Computed values

1. ZnAl4As4Te (space group R3m), on the lattice of ZnAl4As4Se: MACE-MPA-0 (machine-learned potential) C44 25.98 GPa, Poisson's ratio (Voigt–Reuss–Hill average) 0.345, longitudinal sound speed in the polycrystalline material 5.521 km/s, transverse acoustic velocity vT in polycrystalline form 2.684 km/s, Debye characteristic temperature from elastic data 313.9 K
2. Cd1 Ni1 Pd1 Sc1 (space group F-43m): HSE06 density of states within about 0.2 eV of the Fermi energy 0.467 states/eV per atom, mean Fermi speed 7.418 10⁵ m/s
3. Fe5 Ge1 Ni6 (space group Immm): PET-OMat-S (machine-learned potential) (remark: without LO-TO splitting) highest Γ-point phonon frequency 279 cm^-1
4. NiAs-type MgTe (space group P63/mmc), +2% uniaxial strain along [11-20]: PBEsol electron effective mass 0.28 m_e
5. SrMgCu2As2 (space group P-3m1): PET-MAD-S 1.6 (machine-learned potential) Hill shear modulus 30.41 GPa, Hill-averaged Young's modulus 77.97 GPa, C11 149.2 GPa, C12 44.94 GPa, C13 35.85 GPa, C33 60.62 GPa
6. palladosilicide (Pd2Si), -3% biaxial strain in the (11-20) plane: HSE06 calculated VBM–CBM gap 0.00 eV; vs experiment: unstrained Pd2Si (P-62m): band gap 0 eV (a metal, no gap)
7. Hf1 Nb1 S3 Te1 (space group P3m1), +1.5% uniaxial strain along [1-100]: r2SCAN+rVV10 average Poisson strain -0.310 %
8. Mn3 Nb1 Ti2 (space group P4/mmm), -2.25% uniaxial strain along [001]: r²SCAN strain energy Es 7.108 meV atom⁻¹, uniaxial stress σ (positive in tension) -7.498 GPa
9. InScN2 (space group P3m1): MS2 (remark: doubtful: it includes the strain energy of another functional's geometry) ΔEf -0.86 eV/atom
10. CoPtNi2 (space group I-4m2): r²SCAN (remark: doubtful) density of states within about 0.2 eV of the Fermi energy 0.998 states/eV per atom, mean Fermi speed 2.898 10⁵ m/s
11. Ag2 Hf1 O6 W1 (space group R3): CHGNet 0.3.0+D3(BJ) (machine-learned potential) atomic volume 13.7 A^3/atom
12. Ca1 Na2 Se2 (space group P-3m1), on the lattice of CaAg2Se2: r²SCAN (remark: doubtful) hole eff. mass (directional harmonic avg.) 0.722 m_e